First-principles data

freestanding monolayer h-BN, recoil ejection of B from the surface, kick 25° from the outward normal at a random open azimuth to the B atom, which has 3 B-N bonds to the surface and is outermost, 4.06 nm² cell at 0 K by r²SCAN molecular dynamics (remark: not checked against measurements) -> estimated residual outward kinetic energy of B after escape, for a recoil energy of 21 eV 0.66 eV, estimated residual outward kinetic energy of B after escape, for a recoil energy of 21.7 eV 1.57 eV, estimated residual outward kinetic energy of B after escape, for a recoil energy of 23.18 eV 3.21 eV, estimated residual outward kinetic energy of B after escape, for a recoil energy of 26.44 eV 6.38 eV